* gas-phase ion-pair formation e⁻ + TeH(NHMe) → TeH⁻ + NHMe⁺ (rearranged) + e⁻: B2GP-PLYP-D3(BJ)//ωB97X-D3(BJ) (remark: not checked against measurements) thermodynamic energy threshold E_thr at 0 K 5.88 eV
* the gas-phase dissociative ionization e⁻ + Ta(NEt)Cl3 → Ta(NEt)Cl2⁺ + Cl + 2 e⁻: B2GP-PLYP-D3(BJ)//ωB97X-D3(BJ) (remark: not checked against measurements) thermodynamic energy threshold E_thr at 0 K 12.62 eV
* gas-phase ion-pair formation e⁻ + AcOnBu → CH3C(O)OCH2⁻ + nPr⁺ (rearranged) + e⁻, parent molecule: butyl acetate: ωB97M-V//ωB97X-D3(BJ) (remark: not checked against measurements) thermodynamic energy threshold E_thr at 0 K 10.29 eV
* dissociative electron attachment to gas-phase InOBr yielding Br⁻ and InO: CCSD(T)//ωB97X-D3(BJ) (remark: not checked against measurements) thermodynamic energy threshold E_thr at 0 K -0.44 eV
* ion-pair production in the gas phase (e + CO(OH)2 → HOCO⁺ + OH⁻ + e), parent molecule: carbonic acid: PBE0-D3(BJ)//ωB97X-D3(BJ) (remark: not checked against measurements) thermodynamic energy threshold E_thr at 0 K 11.25 eV
* gas-phase dissociative ionization e⁻ + TaCl4(StBu) → TaCl4⁺ + StBu + 2 e⁻: PBE0-D3(BJ)//ωB97X-D3(BJ) (remark: not checked against measurements) thermodynamic energy threshold E_thr at 0 K 9.88 eV
* gas-phase dissociative ionization e⁻ + SbMe2(NHMe) → SbMe2 + NHMe⁺ (rearranged) + 2 e⁻: CCSD(T)//ωB97X-D3(BJ) (remark: not checked against measurements) thermodynamic energy threshold E_thr at 0 K 8.49 eV
* gas-phase dissociative electron attachment e⁻ + TiCl2(OEt) → TiCl2 + OEt⁻: CCSD(T)//ωB97X-D3(BJ) (remark: not checked against measurements) thermodynamic energy threshold E_thr at 0 K 3.14 eV
* H⁻ formation from gaseous PtH2 by electron-induced ion-pair dissociation, leaving PtH⁺: PBE0-D3(BJ)//ωB97X-D3(BJ) (remark: not checked against measurements) thermodynamic energy threshold E_thr at 0 K 11.78 eV
* the gas-phase dissociative ionization e⁻ + Mo(CO)2(PH3) → Mo(CO)(PH3) + CO⁺ + 2 e⁻: B2GP-PLYP-D3(BJ)//ωB97X-D3(BJ) (remark: not checked against measurements; a ground state's spin is unsure) thermodynamic energy threshold E_thr at 0 K 16.86 eV
* gas-phase electron-impact dissociative ionization e + SiH2 → SiH⁺ + H + 2e: B2GP-PLYP-D3(BJ)//ωB97X-D3(BJ) (remark: not checked against measurements) thermodynamic energy threshold E_thr at 0 K 11.01 eV
* gas-phase dissociative ionization e⁻ + TiCp2Me → TiCp2⁺ + CH3 + 2 e⁻: ωB97M-V//ωB97X-D3(BJ) (remark: not checked against measurements) thermodynamic energy threshold E_thr at 0 K 7.92 eV
* the gas-phase ion-pair formation e⁻ + MoCp2(OH) → MoCp2⁺ + OH⁻ + e⁻: r2SCAN-D4//ωB97X-D3(BJ) (remark: not checked against measurements) thermodynamic energy threshold E_thr at 0 K 7.41 eV
* gas-phase NH2⁺ formation via e⁻ + BCl2(NH2) → BCl2 + NH2⁺ + 2e⁻: PBE0-D3(BJ)//ωB97X-D3(BJ) (remark: not checked against measurements) thermodynamic energy threshold E_thr at 0 K 16.74 eV
* the gas-phase ion-pair formation e⁻ + GeH2Cl2 → GeHCl2⁺ + H⁻ + e⁻: B2GP-PLYP-D3(BJ)//ωB97X-D3(BJ) (remark: not checked against measurements) thermodynamic energy threshold E_thr at 0 K 10.99 eV
* the gas-phase dissociative electron attachment e⁻ + CF3I → CF2I⁻ + F: ωB97M-V//ωB97X-D3(BJ) (remark: not checked against measurements) thermodynamic energy threshold E_thr at 0 K 2.62 eV
* dissociative ionization of gaseous AlH3(AsH3) into AlH2(AsH3) + H⁺ + 2 e⁻ by electron impact: r2SCAN-D4//ωB97X-D3(BJ) (remark: not checked against measurements) thermodynamic energy threshold E_thr at 0 K 16.99 eV
* gas-phase dissociative ionization e⁻ + IrMe → Ir⁺ + CH3 + 2 e⁻: B2GP-PLYP-D3(BJ)//ωB97X-D3(BJ) (remark: not checked against measurements; a ground state's spin is unsure) thermodynamic energy threshold E_thr at 0 K 11.66 eV
* the gas-phase dissociative ionization e⁻ + SbCl2(OEt) → SbCl(OEt)⁺ + Cl + 2 e⁻: PBE0-D3(BJ)//ωB97X-D3(BJ) (remark: not checked against measurements) thermodynamic energy threshold E_thr at 0 K 11.07 eV
* the gas-phase dissociative electron attachment e⁻ + PH2(OiPr) → PH(OiPr) + H⁻: CCSD(T)//ωB97X-D3(BJ) (remark: not checked against measurements) thermodynamic energy threshold E_thr at 0 K 2.54 eV
* electron-impact fragmentation of FeH(CO)4 gas into the anion FeH(CO)3⁻ and the cation CO⁺: r2SCAN-D4//ωB97X-D3(BJ) (remark: not checked against measurements; the double hybrid and the other functionals disagree; a ground state's spin is unsure) thermodynamic energy threshold E_thr at 0 K 13.57 eV
* dissociative ionization of gaseous InH(NH2)2 into In(NH2)2 + H⁺ + 2 e⁻ by electron impact: ωB97M-V//ωB97X-D3(BJ) (remark: not checked against measurements) thermodynamic energy threshold E_thr at 0 K 16.53 eV
* the gas-phase dissociative electron attachment e⁻ + ReO3(OMe) → ReO3 + OCH3⁻: B2GP-PLYP-D3(BJ)//ωB97X-D3(BJ) (remark: not checked against measurements) thermodynamic energy threshold E_thr at 0 K 2.89 eV
* the gas-phase dissociative ionization e⁻ + Ge(SiH3)3 → Ge(SiH3)2 + SiH3⁺ + 2 e⁻: ωB97M-V//ωB97X-D3(BJ) (remark: not checked against measurements) thermodynamic energy threshold E_thr at 0 K 10.28 eV